DFT results

monoclinic Sr2AgAl(100) (P2_1/m, #11), 11.9 Å thick layer by r2SCAN meta-GGA → E_vac − EF 2.83 eV
LaYIrGa, (010) surface slab, thickness: approx. 10 Å, indexing: ordered cell by vdW-DF-C09 → E_vac − EF 2.50 eV
monoclinic RhIr2Te6(110) (C2/m, #12), 7.9 Å thick layer by r2SCAN meta-GGA → E_vac − EF 5.08 eV
orthorhombic Ir5Rh(110) (Amm2, #38), 3.5 Å thick layer by DFT (PBEsol) → E_vac − EF 5.14 eV
tetragonal Zr4TaN4(001) (I4/m, #87), 9.2 Å thick layer by DFT-LDA → E_vac − EF 3.26 eV
Ti2AgAl3 (P3m1), (11-20) surface, 7.3 Å film by DFT (PBEsol) → E_vac − EF 3.88 eV
Y3Au2Zn, (110) surface slab, thickness t ≈ 13 Å by DFT (PBEsol) → E_vac − EF 3.44 eV
tetragonal YHf4Ru5(110) (P4/mmm, #123), 9.1 Å thick layer by r2SCAN meta-GGA → E_vac − EF 4.23 eV
orthorhombic Zr5TiZn6(010) (Cmmm, #65), 13.8 Å thick layer by r2SCAN+rVV10 → E_vac − EF 4.01 eV
ScZnIn2, (001) surface slab, ~7 Å thick ({0001} of the parent hexagonal lattice), outermost In replaced by Hg by DFT (PBEsol) → E_vac − EF 4.01 eV
hexagonal MgSc2N(11-20) (P6_3/mmc, #194), 8.0 Å thick layer by DFT (PBEsol) → E_vac − EF 3.25 eV
Sr4ZnIn, (110) surface slab, ~8 Å thick, outermost In replaced by Al by optB88-vdW → E_vac − EF 2.92 eV
CaPd3Au2 (R-3m), (0001) surface, 21.0 Å film by DFT (PBEsol) → E_vac − EF 3.77 eV
Hf3NbC2Si2 (P3m1), (11-20) surface, 8.0 Å film by r2SCAN meta-GGA → E_vac − EF 3.47 eV
tetragonal NiAu(100) (P4/nmm, #129), 11.3 Å thick layer by HSE06 hybrid DFT (remark: doubtful: the cells may be in different spin or electronic states, so their differences needn't come from the stated change) → E_vac − EF 4.71 eV
orthorhombic TiCo(010) (Pnma, #62), 12.2 Å thick layer by HSE06 hybrid DFT → E_vac − EF 4.44 eV